Computed values

A sheet of MoSe2 was studied in PBE (remark: without LO-TO splitting), where its highest zone-center phonon frequency equals 343 cm⁻¹.
Sr2TiSnO6 (Fm-3m) (with the lattice vectors of Ba2TiSnO6) was studied in PBEsol (remark: without LO-TO splitting), where its highest zone-center phonon frequency equals 759 cm⁻¹.
monoclinic indium germanate was studied in PBEsol (remark: without LO-TO splitting), where its highest zone-center phonon frequency equals 979 cm⁻¹.
Within PBE, ZrS (P4/nmm) (remark: without LO-TO splitting) is found to have a highest zone-center phonon frequency of 288 cm⁻¹.